Simulation summary

* interstitial O in a stack of monoclinic HfO2(001) between TiN(111) electrodes, 1.3 Å from the electrode's outer plane at interface 2, 6.3×10¹³ per cm²: LAK (remark: one site in one model; unstable Bader basins) number of Bader electrons that the electrode gains from the defect -0.73, Bader charge of the O atom -1.44 e